Calculated properties

r²SCAN predicts that monoclinic La₄Pd₅Cu₂ [P2/m, no. 10] has a states at the Fermi level per eV per atom of its element (La 5d) of 0.72, a states at the Fermi level per eV per atom of its element (La 4f) of 0.061, a states at the Fermi level per eV per atom of its element (Pd 4d) of 0.13 and a states at the Fermi level per eV per atom of its element (Cu 3d) of 0.088.
r²SCAN gives CaRh2Al2 [P4/nmm] a states at the Fermi level per eV per atom of its element (Ca 3d) of 0.19, a states at the Fermi level per eV per atom of its element (Rh 4d) of 0.30 and a states at the Fermi level per eV per atom of its element (Al 3p) of 0.36.
r²SCAN predicts that tetragonal Ba₂MgAu₃Zn₄ [P4̄m2, no. 115] has a states at the Fermi level per eV per atom of its element (Ba 5d) of 0.78, a states at the Fermi level per eV per atom of its element (Au 5d) of 0.052 and a states at the Fermi level per eV per atom of its element (Zn 3d) of 0.004.
r²SCAN gives cubic Mg₃TiPd₂ [Fd3̄m, no. 227] a states at the Fermi level per eV per atom of its element (Ti 3d) of 1.47 and a states at the Fermi level per eV per atom of its element (Pd 4d) of 0.17.
r²SCAN predicts that tetragonal Ba₂IrPd₃Sn₄ [P4̄m2, no. 115] has a states at the Fermi level per eV per atom of its element (Ba 5d) of 0.49, a states at the Fermi level per eV per atom of its element (Ir 5d) of 0.72, a states at the Fermi level per eV per atom of its element (Pd 4d) of 0.25, a states at the Fermi level per eV per atom of its element (Sn 5s) of 0.050 and a states at the Fermi level per eV per atom of its element (Sn 5p) of 0.55.
r²SCAN gives cubic NbCoRhCu [F4̄3m, no. 216] a states at the Fermi level per eV per atom of its element (Nb 4d) of 0.42, a states at the Fermi level per eV per atom of its element (Co 3d) of 0.34, a states at the Fermi level per eV per atom of its element (Rh 4d) of 0.23 and a states at the Fermi level per eV per atom of its element (Cu 3d) of 0.10.
r²SCAN predicts that rhombohedral SrY₂Ag₂Al₇ [R3̄m, no. 166] has a states at the Fermi level per eV per atom of its element (Sr 4d) of 0.43, a states at the Fermi level per eV per atom of its element (Y 4d) of 0.94, a states at the Fermi level per eV per atom of its element (Ag 4d) of 0.045 and a states at the Fermi level per eV per atom of its element (Al 3p) of 0.27.
r²SCAN gives Hf2MnPt [P4/mmm] a states at the Fermi level per eV per atom of its element (Hf 5d) of 0.74, a states at the Fermi level per eV per atom of its element (Mn 3d) of 0.81 and a states at the Fermi level per eV per atom of its element (Pt 5d) of 0.32.
r²SCAN predicts that tetragonal CrPdPt₆ [P4/mmm, no. 123] has a states at the Fermi level per eV per atom of its element (Cr 3d) of 1.21, a states at the Fermi level per eV per atom of its element (Pd 4d) of 0.99 and a states at the Fermi level per eV per atom of its element (Pt 5d) of 1.21.
r²SCAN predicts that tetragonal Ti₅Pd₄P₄ [I4/m, no. 87] has a states at the Fermi level per eV per atom of its element (Ti 3d) of 1.05, a states at the Fermi level per eV per atom of its element (Pd 4d) of 0.27 and a states at the Fermi level per eV per atom of its element (P 3p) of 0.13.
r²SCAN predicts that orthorhombic V₆MoGe [Cmmm, no. 65] has a states at the Fermi level per eV per atom of its element (V 3d) of 0.92, a states at the Fermi level per eV per atom of its element (Mo 4d) of 0.23, a states at the Fermi level per eV per atom of its element (Ge 4s) of 0.033 and a states at the Fermi level per eV per atom of its element (Ge 4p) of 0.14.
r2SCAN+U gives monoclinic CaLaBiFeO₆ [Pc, no. 7] a states at the Fermi level per eV per atom of its element (Ca 3d) of 0.004, a states at the Fermi level per eV per atom of its element (La 5d) of 0.006, a states at the Fermi level per eV per atom of its element (La 4f) of 0.004, a states at the Fermi level per eV per atom of its element (Bi 6s) of 0.14, a states at the Fermi level per eV per atom of its element (Bi 6p) of 0.002 and a states at the Fermi level per eV per atom of its element (Fe 3d) of 0.020.
r²SCAN gives tetragonal TiTaCo₂ [P4/mmm, no. 123] a states at the Fermi level per eV per atom of its element (Ti 3d) of 0.92, a states at the Fermi level per eV per atom of its element (Ta 5d) of 1.00 and a states at the Fermi level per eV per atom of its element (Co 3d) of 0.28.
r²SCAN gives orthorhombic YMnS₃ [Pnma, no. 62] a states at the Fermi level per eV per atom of its element (Y 4d) of 0.053, a states at the Fermi level per eV per atom of its element (Mn 3d) of 0.21 and a states at the Fermi level per eV per atom of its element (S 3p) of 0.15.
r2SCAN+rVV10 predicts that orthorhombic Sr₄SnSbO [Cmcm, no. 63] has a states at the Fermi level per eV per atom of its element (Sr 4d) of 0.22, a states at the Fermi level per eV per atom of its element (Sn 5s) of 0.014, a states at the Fermi level per eV per atom of its element (Sn 5p) of 1.95, a states at the Fermi level per eV per atom of its element (Sb 5s) of 0.003, a states at the Fermi level per eV per atom of its element (Sb 5p) of 0.32 and a states at the Fermi level per eV per atom of its element (O 2p) of 0.026.
r²SCAN gives cubic Laves phase UMn₂ a states at the Fermi level per eV per atom of its element (U 6d) of 0.25, a states at the Fermi level per eV per atom of its element (U 5f) of 1.49 and a states at the Fermi level per eV per atom of its element (Mn 3d) of 0.47.